Simulation summary

W3MoCu2Al10 (space group P4/mmm), biaxial ε∥ = -0.5%, (001) plane
functional: PET-OMat-S (machine-learned potential)
ΔE vs. the undeformed cell: 0.799 meV/atom
mean in-plane stress (negative in compression): -1.740 GPa

orthorhombic KNbO3, shear strain of +1.5% between the [001] and [100] directions
functional: r²SCAN-L
ΔE vs. the undeformed cell: 0.636 meV/atom
shear stress σs: 1.185 GPa